elemental silicon, substitutional Mn atom (Mn_Si), charge -1, spin 2, about Cs symmetry, nucleus: Si with 3 Si at 2.33 to 2.36 Å and 1 Mn at 2.47 Å, 2.47 Å from the atom with the most spin by DD-PBE0 on HSE06 geometries (remark: may be spin-contaminated) -> net spin within the atom's Voronoi cell -0.132 electrons
β-Si3N4 [P63/m], Mn on Si's site, charge 0, spin 3/2, about Cs symmetry, nucleus: Si with 4 N at 1.72 to 1.73 Å, 3.03 Å from the atom with the most spin by PBEsol on HSE06 geometries -> net spin within the atom's Voronoi cell 0.011 electrons
monoclinic hafnium dioxide, La-H pair (La_Hf–H_i), charge -1, spin 1/2, about C1 symmetry, nucleus: Hf with 7 O at 2.07 to 2.27 Å, 3.15 Å from the atom with the most spin by PBEsol on HSE06 geometries (remark: this charge is never the stable one) -> net spin within the atom's Voronoi cell 0.160 electrons
4H-carborundum [P6_3mc, no. 186], Ni dopant on a Si site (Ni_Si), 4H polytype, charge +1, spin 1/2, on the hexagonal site of Si, about Cs symmetry, nucleus: Si with 4 C at 1.87 to 1.89 Å, 3.13 Å from the atom with the most spin, mean of 2 alike by HSE06 -> net spin within the atom's Voronoi cell 0.013 electrons, s-projected spin magnetization within the atom's PAW sphere 0.002 electrons, p-projected spin magnetization within the atom's PAW sphere 0.005 electrons, d-projected spin magnetization within the atom's PAW sphere 0.002 electrons